Crystal; Space group; Method; Result
LiNa15Rb4O10; C2, monoclinic; r²SCAN; magnetization M 0.00 Bohr magnetons per atom
Tl6SCl4; P4/mnc; r2SCAN+rVV10; volume per atom 28.8 Å³ per atom
MnNa2GeO4; Pc, monoclinic; r2SCAN+rVV10; volume per atom 13.6 Å³ per atom
Ga2Zn6Ca3N8; P3m1, trigonal; r²SCAN; E_f -0.52 eV per atom